AuAgNa8Br6 [Immm, orthorhombic] | PBEsol | volume per atom: 26.4 Å³/atom
Cu5Ag4Co [P3m1, trigonal] | r2SCAN | a: 2.716 Å | unit-cell edge length c: 21.90 Å | mass per unit volume: 9.595 g/cm³ | avg. NN distance rNN: 2.615 Å
InGeP [P3m1, trigonal], same cell size and shape as AlGeP | PBEsol | electron band mass: 0.08 mₑ
C14H8O2 [P21/c] | r2SCAN | hole effective mass mh* harmonically averaged over directions: 4.035 mₑ
AgAu6Nb [C2/m, monoclinic] | WC | calculated electronic band gap: 0.00 eV
Ag3Co3W2 [Amm2, orthorhombic], P = 7.5 GPa | MS1 | volume per atom: 13.6 Å³/atom
ZnMo [I4/mmm, tetragonal], +2% equibiaxial strain in (100) | WC | mean density of states in a window of roughly ±0.2 eV centred on EF: 0.391 states/eV per atom
C6H2F4O2 [P2_1/c, monoclinic], +1% equibiaxial strain in (010) | MS1 (remark: doubtful) | hole effective mass mh* harmonically averaged over directions: 8.180 mₑ
Be2Sn2P3As [C2] | rVV10 | calculated electronic band gap: 0.70 eV
CO2 [Pa-3] | HSE06+D3 (remark: doubtful) | hole effective mass mh* harmonically averaged over directions: 5.045 mₑ
TiMo5Ir2 [P-4m2] | HSE06 | calculated electronic band gap: 0.00 eV
ZnGeO3 [R32, rhombohedral] | PBEsol | Voigt–Reuss–Hill shear modulus: 72.13 GPa | Hill-averaged Young's modulus: 193.1 GPa | C11: 319.6 GPa | C12: 184.3 GPa | C13: 114.6 GPa